BaZn2(BO3)2 (P212121), wavelength: 213, thickness: 1000, diameter: 30, bias: 2, gap: G0W0, bands: semilocal
functional: a photodiode's simulation (drift-diffusion, with G0W0's gap and AMSET on r²SCAN's bands)
quantum efficiency at a wavelength of 213 nm: 0.00 %
bandwidth-efficiency product: 0.00 GHz

rhombohedral HfMgO3 (R-3, no. 148), wavelength: 213, thickness: 1200, diameter: 40, bias: 3, gap: HSE06, bands: semilocal
functional: a photodiode's simulation (drift-diffusion, with HSE06's gap and AMSET on r²SCAN's bands)
quantum efficiency at a wavelength of 213 nm: 0.00 %
bandwidth-efficiency product: 0.00 GHz